DFT results

gaseous Mo(EtCp)2H2; PBE0-D3(BJ); d_min(Mo-C), central atom to ligand 2.226 Å; longest molybdenum-carbon distance from centre to ligand 2.336 Å; Mo-H bond distance, center to ligand 1.672 Å; IAO charge on the central Mo 0.65 e; Bader charge of the central Mo atom 1.29 e
HI-adsorbed hydroxylated α-Al2O3 (0001) surface, 15.3 bridging OH groups/nm², coverage 0.73 per nm², reacted: split into I (unbound) and H (on O), 1 I-H bond opened; ωB97M-V//r2SCAN+rVV10 (remark: not checked against measurements; other products may be lower); energy change on reactive adsorption of the gas-phase molecule (negative if exothermic) -1.15 eV
amorphous Si3N4 with 4.3 NH2 and 4.3 NH per nm², benzaldehyde adsorbed, 1.16 nm² cell; transition-state theory on rev-vdW-DF2//r2SCAN+rVV10 (remark: not checked against measurements; one patch of a glass that a learned potential made; the slab has a lower form); molecular desorption activation energy from the local Arrhenius slope at 250 °C 0.61 eV; 150 °C rate constant for desorption as the intact molecule, as log10(k/s⁻¹) 9.9; 250 °C rate constant for desorption as the intact molecule, as log10(k/s⁻¹) 11.3; 350 °C rate constant for desorption as the intact molecule, as log10(k/s⁻¹) 12.3; 450 °C rate constant for desorption as the intact molecule, as log10(k/s⁻¹) 12.9
γ-TiAl (P4/mmm), (110) top surface, current along [1-10], single crystal with fully diffuse surfaces; r2SCAN + a Boltzmann size-effect model (remark: not checked against measurements; its bulk resistivity comes from a calculation that missed its lab check); electrical resistivity at T = 295 K for a square cross-section interconnect line with 5 nm width 28.7 micro-ohm cm; electrical resistivity at T = 295 K for a square cross-section interconnect line with 10 nm width 21.2 micro-ohm cm; electrical resistivity at T = 295 K for a square cross-section interconnect line with 20 nm width 17.5 micro-ohm cm
H-terminated 4H-SiC(0001) (one H per surface Si atom), etch step (*C)2SiF2 + HF(g) + H2O(g) → (*C)SiF3 + *CH + H2O(g) (HF breaking the Si-C back bond, with H2O as the proton's relay; once the site has reacted with 1 HF), cell area 0.98 nm²; transition-state theory on r2SCAN+rVV10 (remark: this method missed its lab check on barriers; on the hexagonally stacked one of this polytype's two terraces); base-10 logarithm of the first-order rate constant in s⁻¹ for reaction of the adsorbed reactant at 25 °C -27.1; base-10 logarithm of the first-order rate constant in s⁻¹ for reaction of the adsorbed reactant at 250 °C -11.2; base-10 logarithm of the first-order rate constant in s⁻¹ for reaction of the adsorbed reactant at 600 °C -2.8
2-atom molybdenum cluster adsorbed on the (2×1)-reconstructed Si(100) surface passivated by one OH and one H per dimer, with all OH aligned on one side of the row, lowest-energy structure found, surface reactions included; rev-vdW-DF2 (remark: the same calculation in r2SCAN+rVV10 missed its lab check; an atom lies within the surface; it reacts with the surface, and a lower structure may well be missing); formation energy per atom with respect to bulk metal 2.65 eV; per-atom atomisation energy of the adsorbed cluster into gas-phase atoms, leaving the clean slab 4.11 eV
PbTiO3 (perovskite), (001) thin film at a biaxial misfit strain of +2%, Amm2 symmetry, a ≤ b in pseudocubic notation; PBEsol (remark: the same calculation in PBEsol on the r2SCAN+rVV10 structure missed its lab check); optical relative permittivity parallel to a 7.04; b-axis optical permittivity 7.04; ε∞ along c 7.48
amorphous multicomponent oxide with In, Ga and Zn cations in a mole ratio of 1:3:2, 10 non-hydroxyl O atoms (those within 4 Å of the defect) at interstitial H (charge +1; as a hydroxyl; nearest metals Zn at 2.4 Å, In at 2.4 Å, Zn at 2.5 Å, Zn at 2.7 Å and Zn at 2.7 Å); r2SCAN (remark: not checked against measurements; a learned potential made the glass; without the cell's charged background, about 0.2 eV higher per unit of positive charge); average defect-induced change in the initial-state O 1s binding energy of the same atoms 0.21 eV
polar orthorhombic (Pca21) ZrO2 with Mg on 3.12% of the cation sites and Nb on 6.25% of the cation sites, stress-free, one quasi-random Zr29Nb2MgO64 cell; HSE06 (remark: not checked against measurements); a-axis lattice constant 5.263 Å; cell length b 5.040 Å; c lattice parameter 5.072 Å
Al3Ta (I4/mmm, No. 139), anti-site disordering, D0₂₂-type, degree of long-range order 0.75 on a scale from 0 (random) to 1 (ordered), no phonons, directionally averaged; r2SCAN + Kubo-Greenwood on PBEsol geometries (remark: not checked against measurements; may be somewhat high, as the method gives the perfect crystal a resistivity too; the host has few or slow carriers, so it may be off severalfold; spin-orbit coupling, which is left out, would probably raise it); residual electrical resistivity 219 micro-ohm cm
isolated system of one neutral tin atom and one neutral bismuth atom, zero of energy at infinitely separated atoms, lowest electronic state obtained; scalar-relativistic ωB97M-V (remark: not checked against measurements; lacks spin-orbit coupling, which matters here); interatomic potential energy U(r) at r = 1.2 Å 151.0 eV; interatomic potential energy U(r) at r = 1.3 Å 98.03 eV; interatomic potential energy U(r) at r = 1.4 Å 64.07 eV; interatomic potential energy U(r) at r = 1.5 Å 41.94 eV; interatomic potential energy U(r) at r = 1.6 Å 27.28 eV; interatomic potential energy U(r) at r = 1.8 Å 10.77 eV
migration of the aluminum vacancy along the Σ3 (111)/[1-10] symmetrical tilt boundary in RuAl with the CsCl structure; PBEsol (remark: not checked against measurements); migration barrier along [1-10] 2.32 eV; migration barrier along [11-2] 2.32 eV
elementary step CH3NH* + * → CH3* + NH* on tetragonal MoSi2(112) with Si termination; RPBE//rev-vdW-DF2; barrier height from the adsorbed reactant to the transition state 2.41 eV
regular network In-O bond near the interface of a-InGaZn4O7 with an a-Al2O3 overlayer, 2.0 Å into the amorphous InGaZn4O7 from interface 2, total charge 0, reaction: among the atoms of In-O + HF, a step that breaks In-O, Zn-F, Zn-O, Zn-O, O-H and Al-O and forms In-F, Zn-O, Zn-O, Zn-F, O-Al, Al-O and O-H; r2SCAN+rVV10 + transition-state theory with a kT/h prefactor (remark: one path at one site in one model; a more direct path may be much lower; not checked against measurements); base-10 logarithm of the zero-point-corrected forward rate in s⁻¹ at 125 °C 8.3; base-10 logarithm of the zero-point-corrected forward rate in s⁻¹ at 400 °C 10.4; log10(k_reverse [s⁻¹]) at 125 °C, incl. ZPE 2.0; log10(k_reverse [s⁻¹]) at 400 °C, incl. ZPE 6.7
Hf0.5Zr0.5O2 (polar orthorhombic, No. 29) doped with Lu and Nb on 12.5% and 12.5% of the cation sites respectively, zero external stress, one Hf12Zr12Lu4Nb4O64 SQS supercell, one domain, index 1 for the long axis and 3 for the polar axis, pointing along P relative to fluorite; r2SCAN (remark: not checked against measurements); piezoelectric stress constant e33 -1.53 C/m²; piezoelectric stress constant e31 -2.48 C/m²; piezoelectric stress constant e32 -1.90 C/m²; piezoelectric stress constant e15 -0.40 C/m²; piezoelectric stress constant e24 0.75 C/m²
amorphous multicomponent oxide with In, Ga and Zn cations in a mole ratio of 5:1:6, Zn atom (bonded to 4 O at 1.93 to 2.10 Å), non-defective cell, melt-quench realization 4; r2SCAN with semicore states (remark: such values missed their lab check; a learned potential made the glass); ⁶⁷Zn quadrupole coupling C_Q (eQV_zz/h) 18.7 MHz
Ti(CH3NCH2)(N(CH3)2)2Cp adsorbed on Al-terminated Al3Ti(110); rev-vdW-DF2; net Bader charge of the adsorbate -1.71 e; Δφ on adsorption at 1.87 nm² per adsorbate -0.87 eV; highest harmonic wavenumber of the adsorbate 3172 cm-1
low-density amorphous InGaZnO4 (5.24 g/cm³), Ga atom (with a share of the trapped electrons; neighbours O at 1.81 and 1.94 Å; H at 1.82 Å; nearest metal In at 2.61 Å; 1.72 Å from the defect) at an O vacancy holding one H (charge -1; as H on metal; the missing O was bonded to 2 Ga and 1 Zn; nearest metals Ga at 1.7 Å, Ga at 1.8 Å, Zn at 3.1 Å, Zn at 3.3 Å and In at 3.4 Å); r2SCAN ΔSCF (remark: not checked against measurements; a learned potential made the glass; metals trap two of the electrons, and in HSE06 such forms are almost never as stable as charge +1; without the cell's charged background, about 0.2 eV higher per unit of positive charge); gallium 2p core-level binding energy minus its mean value in the film without defects -0.03 eV
the aqueous cleavage of the Si-N bond of Si(NH2)2(OH)-NHSiH3 (a cluster model of silicon nitride) by HO2⁻ (keeping its O-O bond), 3 further explicit waters, etchant at 1 mol/L, an alternative to the lowest path found, associative path; LC-ωPBE-D3(BJ)/SMD//B3LYP-D4 (remark: this method missed its lab check; ωB97M-V's Si-N barriers are far below those from measured etch rates); overall free-energy barrier ΔG‡ (25 °C, largest climb from the reactants or any earlier minimum) 47.5 kJ/mol
isolated system of one neutral potassium atom and one neutral barium atom, collision treated classically, repulsive wall only, lowest state found, as a function of relative translational energy; scalar-relativistic LDA (remark: not checked against measurements); diffusion cross-section Q⁽¹⁾ at E = 100 eV 5.10 Å²; diffusion cross-section Q⁽¹⁾ at E = 300 eV 2.96 Å²; diffusion cross-section Q⁽¹⁾ at E = 1000 eV 1.45 Å²; diffusion cross-section Q⁽¹⁾ at E = 3000 eV 0.719 Å²
the reaction Mo(acac)3* + O* → Mo(CH3C(O)CC(CH3)O)(acac)2* + OH* on Mo(110), acac: acetylacetonate; RPBE//rev-vdW-DF2 (remark: the barrier may be too low, as DFT didn't follow the whole path); transition-state energy relative to the separately adsorbed reactants 1.80 eV
(0001) face of bare cobalt, ordered monolayer of the phosphonic acid C4H11O3P (R-PO(OH)2 → RPO3H* + ½ H2, R = butyl); rev-vdW-DF2 (remark: not checked against measurements; a small difference, which magnifies errors); reaction energy ΔEr per molecule inserted into the monolayer (from 3.17 to 3.81 molecules/nm², negative if downhill) -1.8 eV; reaction energy ΔEr per molecule inserted into the monolayer (from 3.81 to 4.76 molecules/nm², negative if downhill) -2.4 eV
LaRuSi2 (P21/m, No. 11), r2SCAN cell and atomic positions, with c > a > b; r2SCAN + SOC + Boltzmann transport with a constant mean free path (remark: the same calculation in r2SCAN missed its lab check); Hall carrier concentration nH at 295 K (from the magnitude of the mean RH) 2.99 ×10²² cm⁻³; ratio of Hall mobility to mean free path (in nm) at 295 K 0.995 cm²/Vs
ZrO2 (polar orthorhombic, No. 29) doped with Gd and Ta on 6.25% and 6.25% of the cation sites respectively, zero external stress, single Zr28Gd2Ta2O64 SQS cell, lowest-lying free (unconstrained) switching path found, 32-f.u. cell; r2SCAN+rVV10 (remark: not checked against measurements; its saddle is one of uniform reversal); ferroelectric switching barrier 29.3 meV per formula unit
amorphous SiO2 with 4.1 OH per nm², bis(ethylcyclopentadienyl)ruthenium adsorbed on a full inhibitor layer of butyl(dimethylamino)dimethylsilane (bound by SiMe2(nBu)(NMe2) + H* → SiC6H15* + C2H7N; 2.1 per nm²), 1.45 nm² cell, gas at 10 Pa; transition-state theory on rev-vdW-DF2//r2SCAN+rVV10 (remark: not checked against measurements; one patch of a glass that a learned potential made; the slab has a lower form; with estimated vibrations); log10(equilibrium coverage) of the molecularly adsorbed species at 250 °C, as a fraction of sites and with reactions neglected -8.6
Si2Ti (Cmcm, No. 63), anti-site disordering, chemical long-range order 0.91 on a scale from 0 for random to 1 for ordered; r2SCAN on PBEsol geometries; g(EF), electronic density of states per atom at the Fermi level 0.30 states/(eV atom); energy per atom relative to the perfect crystal 0.098 eV/atom
an isolated pair of neutral B and Pd atoms, lowest electronic state found, spin-unrestricted; scalar-relativistic r2SCAN; ⟨S²⟩(R = 0.9 Å) 0.75; ⟨S²⟩(R = 1 Å) 0.75; ⟨S²⟩(R = 1.1 Å) 0.76; ⟨S²⟩(R = 1.2 Å) 0.76; ⟨S²⟩(R = 1.3 Å) 0.76; ⟨S²⟩(R = 1.4 Å) 0.76
CuAl2-type BMo2, crystal structure from r2SCAN; HSE06 (remark: the lattice has imaginary phonons at 295 K in one or more functionals); ⟨vF⟩ 6.13 ×10⁵ m/s
outward diffusive transport of N at the mixed Al–Ni termination of NiAl(110), 1.4 N atoms/nm², from the lowest-energy site at a depth of 2.15–4.3 Å to the lowest-energy site within 2.15 Å below the surface; BEEF-vdW + harmonic transition-state theory on rescaled rev-vdW-DF2 geometries and vibrations (remark: not checked against measurements); log10 k (k in s⁻¹) at 200 °C 9.0; log10 k (k in s⁻¹) at 300 °C 9.7; log10 k (k in s⁻¹) at 400 °C 10.2
wurtzite-phase Al0.75Sc0.25N in which phosphorus occupies 2.08% of the anion positions, cell and ions relaxed to zero stress, one Al36Sc12PN47 SQS cell, single ferroelectric domain; PBEsol (remark: not checked against measurements); piezoelectric stress constant e33 2.32 C/m²; piezoelectric stress constant e31 -0.72 C/m²; piezoelectric stress constant e15 -0.26 C/m²; effective piezoelectric stress coefficient e31,f of a clamped film -1.98 C/m²
a-HfO2 slab with 6.7 surface OH per nm², HfI4 adsorbed on a full inhibitor layer of aniline (bound by aniline + OH* → C6H6N* + H2O; 4.2 per nm²), surface cell area 1.19 nm²; transition-state theory on ωB97M-V//r2SCAN+rVV10 (remark: not checked against measurements; one patch of a glass that a learned potential made; with estimated vibrations); 150 °C rate constant for desorption as the intact molecule, as log10(k/s⁻¹) 10.5; 250 °C rate constant for desorption as the intact molecule, as log10(k/s⁻¹) 12.0; 350 °C rate constant for desorption as the intact molecule, as log10(k/s⁻¹) 12.9
amorphous MoO3 surface bearing 4.1 OH groups per square nanometer, a model of the native oxide on Mo metal, reaction O-[C3H9Si]* + HfCl4 → O-HfCl3* + [C3H9Si]Cl at a full inhibitor layer of (dimethylamino)trimethylsilane (bound by SiMe3(NMe2) + H* → SiC3H9* + C2H7N; 2.7 per nm²), surface cell area 1.46 nm²; r2SCAN+rVV10 (remark: not checked against measurements; an unconfirmed saddle; one patch of a glass that a learned potential made); ΔETS (vs. separated reactants) 0.50 eV; activation barrier relative to the adsorbed state 1.50 eV